With r²SCAN, we obtain for CoAu3 (Pm-3m, no. 221) (on the lattice of CoPt3) an average distance from each atom to its closest neighbor of 2.737 Å and a ⟨d⟩ from the Au site to its 12 NNs of 2.737 Å. Calculations on AlZn2SbO6 (R3, no. 146) (on the lattice of ScZn2SbO6) with PBEsol yield an average distance from each atom to its closest neighbor of 2.008 Å and a ⟨d⟩ from the Al site to its 6 NNs of 2.004 Å. With r²SCAN, we obtain for BaTiP2 (Cmcm, no. 63) (on the lattice of BaTiAs2) an average distance from each atom to its closest neighbor of 2.619 Å and an average distance from the P site to the atoms in its nearest-neighbour shell of 2.499 Å. Calculations on Ga2AlB2N5 (Imm2, no. 44) (+1.8% shear strain between [010] and [001]) with r²SCAN yield an average distance from each atom to its closest neighbor of 1.691 Å, a min. Ga–1NN distance of 1.901 Å and a distance from Ga to its farthest first-shell neighbor of 1.937 Å.